DFT results

an O vacancy with added F near the interface of amorphous HfO2 on amorphous In3GaZn2O8, 6.4 Å into the amorphous In3GaZn2O8 from interface 1 by r²SCAN (remark: one site in one model; a lower structure may be missing; not checked against measurements) -> F binding energy relative to interstitial F 5.4 Å into a-In₃GaZn₂O₈, positive if bound, EF at the VBM of a-In₃GaZn₂O₈ 1.59 eV